{"formula": "low-density amorphous InGaZnO4 (4.75 g/cm³)", "case": "H that isn't a hydroxyl's at an O vacancy holding two H (charge +1; with one electron trapped on metals)", "xc": "r²SCAN", "remark": "not checked against measurements; a learned potential made the glass; such forms are almost never the stable ones; some sites aren't minima in HSE06", "¹H hyperfine Fermi contact term (4-site average) [MHz]": 82, "lowest ¹H A_iso among 4 sites [MHz]": 3, "isotropic part of the ¹H hyperfine tensor (highest value among 4 sites) [MHz]": 261, "variability (1 SD) of the Fermi contact term of the ¹H hyperfine interaction across 4 sites [MHz]": 122}